DD-RSH-CAM predicts that BeHgS2 in P-4m2 has a calculated VBM–CBM gap of 2.31 eV.
LDA predicts that SrRu2GeAs in I4mm (+2% biaxial strain in the (001) plane) has a mean atomic volume of 18.7 Å³/atom.
HSE12 gives MgScTa in P3m1 a calculated VBM–CBM gap of 0.00 eV.
PBEsol predicts that Ba4SbI5 in C2/m has an elastic-constant Debye temperature TD of 102.0 K.
MACE-MPA-0+D3(BJ) (machine-learned potential) predicts that Zn2Ge2P2SbAs in P1 ((001)-plane biaxial strain: +0.8%) has an E_strained − E_unstrained of 0.653 meV/atom and a ⟨σ∥⟩ (tension positive) of 0.591 GPa.
PET-OMat-S (machine-learned potential) gives Zr3Ir6FeCo2 in C2/m (remark: not the ground state) a mean atomic volume of 14.9 Å³/atom.
HISS gives Mn2InGa2 in Cmmm (remark: not the ground state; doubtful: it relaxed to a cell whose proportions differ from the given one's by over 8%) a DOS within ~0.2 eV of EF of 0.318 states/eV per atom, a spin polarization around the Fermi energy of -14.06 % and a highest spin magnetic moment among all atomic sites of 4.482 μB.
AM05 gives MnCd3O4 in Pmmm (remark: not the ground state) a magnetization M of 0.61 Bohr magnetons per atom.